Calculated properties

* BaSn$_{2}$Te$_{3}$ [P$\bar{3}$m1], in the unit cell of SrSn$_{2}$Te$_{3}$: TM (remark: doubtful: the cell isn't fully relaxed) calculated VBM–CBM gap 0.62 eV
* Cu2ZnSiSe4 [I-42m]: r2SCAN+rVV10 calculated VBM–CBM gap 0.77 eV [lab value: Cu2ZnSiSe4 (wurtz-stannite, Pmn21): band gap 2.15 eV (indirect, E perpendicular to c, extrapolated to 0 K)]